Within r2SCAN+rVV10 with HSE06 band edges, P-4m2 AlInAs2(100) [zincblende (110)] on P-4m2 InGaP2(100) [zincblende (110)] (remark: not checked against measurements) is found to have a valence band step from the substrate to the film of 0.29 eV and a conduction band step from the substrate to the film of -0.09 eV. Within r2SCAN+rVV10 with HSE06 band edges, I4₁/amd HfSiO₄ (100) deposited on P6₃/mmc InGaO₃ (0001) is found to have a valence band step from the substrate to the film of 0.30 eV and a conduction band step from the substrate to the film of 4.29 eV.